Simulation summary

| crystal | space group | system | functional | result |
|---|---|---|---|---|
| PdNiSn2 | Pmn21, no. 31 | - | DFT (LDA) | density of states within about 0.2 eV of the Fermi energy 0.266 states/eV per atom |
| Fe6Co6PtNi | P4mm, no. 99 | at 4 gigapascals | DFT (LDA) | density of states within about 0.4 eV of the Fermi energy 0.999 states/eV per atom; spin polarization near E_F -57.82 %; maximum local spin moment 2.686 μB |